DFT results

Formula & System & Functional & Remark & Core-level C 1s binding-energy shift (relative to C bonded to H and 2 C in gaseous pyridine, 1.39 and 1.39 Å from its heavy neighbours) [eV] \\
\hline
amorphous SiO$_2$ surface with F at an areal density of 4.1 atoms/nm² & C atom (bonded to H and 2 C; one of 3 alike) of intact adsorbed pyridine, coverage 0.69 per nm² & PBEsol ΔSCF on r2SCAN+rVV10 geometries & not checked against measurements; one small patch, and a learned potential made the glass; the surface is metastable, as it has a lower form & 0.87 \\